[r²SCAN] HfMg4Sc5 (P4/mmm): Sc 3d orbital occupancy per atom = 2.0, mean energy of the filled scandium 3d states measured from the Fermi level = -1.00 eV, Hf 5d orbital occupancy per atom = 3.2, mean energy of the filled hafnium 5d states measured from the Fermi level = -1.17 eV
[r²SCAN] RhTa3Zr2 (P63/mmc): reflection dip wavelength λ_dip = 410 nm, reflectance R(λ_dip) = 47 %
[r2SCAN+U] FeNpO8Sc2 (Cmmm): volume = 12.2 Å^3/atom
[HSE] H6Na4Ru (R-3c): computed minimum direct band gap = 3.45 eV, computed Eg (with SOC) = 3.35 eV
[r²SCAN] AgInNi4 (F-43m): Ni-site Vzz = -1.36 ×10²¹ V/m², (Vxx − Vyy)/Vzz at the Ni site = 0.00, magnitude of the Ni quadrupole coupling constant = 5.33 MHz, highest pure quadrupole resonance frequency of nickel = 2.67 MHz, Ag-site Vzz = 0.00 ×10²¹ V/m², In-site Vzz = 0.00 ×10²¹ V/m²
[r²SCAN] NaCuPaSe4 (P21/m): mean energy of the filled selenium 4p states measured from the Fermi level = -3.15 eV
[r2SCAN+rVV10] Bi2Mg6Sn (Immm): Sn 5s projected DOS at the Fermi level (states/eV per Sn atom) = 0.076, Sn 5p projected DOS at the Fermi level (states/eV per Sn atom) = 0.19, Bi 6s projected DOS at the Fermi level (states/eV per Bi atom) = 0.062, Bi 6p projected DOS at the Fermi level (states/eV per Bi atom) = 0.16
[r2SCAN shifted to the HSE06 gap] Er2Si2O7 (P21/c) (remark: 4f levels left out): direct optical absorption onset E_onset at 1 μm⁻¹ = 7.37 eV, computed absorption threshold measured from the band-gap energy = 0.65 eV, direct optical absorption onset E_onset at 10 μm⁻¹ = 8.05 eV, α_direct at λ = 589 nm = 0.00 per μm, ideal solar cell efficiency for a 0.5 μm thick absorber with direct absorption only = 0.0 %
[r2SCAN+rVV10] Ba3Bi4Rh2 (C2/m): mean ε2 over 800–2500 nm (interband only, no Drude term) = 24
[r²SCAN] AcBLi2S4 (I-42m): computed minimum direct band gap with spin-orbit coupling = 2.29 eV
[HSE] RbLiV2O6 (C2/c): computed bandgap = 4.39 eV
[r2SCAN+U] FeGdGeO5 (Pbam): Ge 4s orbital occupancy per atom = 0.6, occupied Ge 4s band center relative to the valence band maximum = -8.22 eV, Ge 4p orbital occupancy per atom = 0.9, occupied Ge 4p band center relative to the valence band maximum = -5.19 eV, O 2p orbital occupancy per atom = 5.0, occupied O 2p band center relative to the valence band maximum = -3.24 eV